Calculated properties

Task: estimate the r²SCAN+rVV10 result for F2 Ni1 O2 (space group P-1) (+1.2% uniaxial strain parallel to [010]) (remark: without LO-TO splitting).
Answer: highest-frequency Γ mode without LO–TO splitting 1252 1/cm

Task: estimate the MACE-MPA-0 (machine-learned potential) result for Ba2 In3 Mg1 (space group Cm) (remark: without LO-TO splitting).
Answer: highest-frequency Γ mode without LO–TO splitting 193 1/cm

Q: What does PBEsol give for As1 P1 Sn1 Zn1 (space group R3m) (remark: without LO-TO splitting)?
A: The highest-frequency Γ mode without LO–TO splitting is 320 1/cm.

Q: What does rVV10 give for TaZrMoS6 (space group P3m1) (remark: without LO-TO splitting)?
A: The highest-frequency Γ mode without LO–TO splitting is 402 1/cm.

Task: estimate the HSE06 result for CsRb3S2 (space group P-4m2) (remark: without LO-TO splitting).
Answer: highest-frequency Γ mode without LO–TO splitting 177 1/cm

Q: What does PET-MAD-S 1.6 (machine-learned potential) give for Pd1 Se8 Sr1 V2 (space group P-3) (remark: without LO-TO splitting)?
A: The highest-frequency Γ mode without LO–TO splitting is 377 1/cm.

Q: What does WC give for Cu1 In1 (space group P6_3/mmc) (remark: without LO-TO splitting)?
A: The highest-frequency Γ mode without LO–TO splitting is 244 1/cm.

Q: What does r2SCAN give for O6 Pb1 Re2 (space group P-31m) (remark: without LO-TO splitting)?
A: The highest-frequency Γ mode without LO–TO splitting is 671 1/cm.

Q: What does r²SCAN+D4 give for BiO2 (space group C2/c) (remark: without LO-TO splitting)?
A: The highest-frequency Γ mode without LO–TO splitting is 661 1/cm.

Task: estimate the r2SCAN result for O2 Sc3 Se2 (space group C2/m) (remark: without LO-TO splitting).
Answer: highest-frequency Γ mode without LO–TO splitting 410 1/cm

Task: estimate the SevenNet-0 (machine-learned potential) result for In1 Pd1 (space group P6_3/mmc) (remark: without LO-TO splitting).
Answer: highest-frequency Γ mode without LO–TO splitting 190 1/cm

Task: estimate the PBEsol result for Cd1 F6 Na1 Rb2 (space group Fm-3m) (remark: without LO-TO splitting).
Answer: highest-frequency Γ mode without LO–TO splitting 431 1/cm

Q: What does r2SCAN give for ordered Ti3ZnAl0.5In1.5 (space group I4mm) (remark: without LO-TO splitting)?
A: The highest-frequency Γ mode without LO–TO splitting is 293 1/cm.

Task: estimate the PBEsol result for PtAl7 (space group P-1) (remark: without LO-TO splitting).
Answer: highest-frequency Γ mode without LO–TO splitting 363 1/cm

Q: What does SevenNet-0 (machine-learned potential) give for Na2 O6 S1 Si1 (space group R3) (remark: without LO-TO splitting)?
A: The highest-frequency Γ mode without LO–TO splitting is 860 1/cm.

Q: What does PBEsol give for Ba2SrLa3Ca6 (space group I4mm) (-1.5% biaxial strain in the (110) plane) (remark: without LO-TO splitting)?
A: The highest-frequency Γ mode without LO–TO splitting is 155 1/cm.